First-principles data

Formula  System  Functional  Net p spin on the atom (in its PAW sphere) [electrons]
α-alumina  complex of Al-site La and Al-site La, charge +1, spin 1/2, about C1 symmetry, nucleus: O with 3 Al at 1.87 to 1.97 Å and 1 La at 2.64 Å, with the most spin  HSE  0.421